Computed values

Within DFT (LDA), a (11-20)-oriented trigonal ordered MgS0.5Te0.5 surface (No. 156) (thickness t = 10.7 Å) (remark: doubtful: it includes the strain energy of another functional's geometry) is found to have a surface energy per unit area of 0.5 J m-2.
rhombohedral GaAlY2O6 (No. 148) was studied in MACE-MPA-0 (machine-learned potential), where its average volume per atom equals 11 Å3/atom.